Computed values

- tetragonal Ca3Sc2O7 (space group I4/mmm): r2SCAN+rVV10 near-Fermi-level density of states (DOS, window half-width ≈ 0.4 eV) 0.831 states/eV per atom